Calculated properties

With r²SCAN, we obtain for RhMo (space group Cmmm) (lattice fixed to that of NbRh) a density of states within about 0.2 eV of the Fermi level of 0.892 states/eV per atom and a mean Fermi velocity of 3.533 10⁵ m/s. Calculations on PtV2S6 (space group C2/m) (at 1.5 GPa) with HSE06+D3(BJ) yield a density of states within about 0.2 eV of the Fermi level of 0.125 states/eV per atom.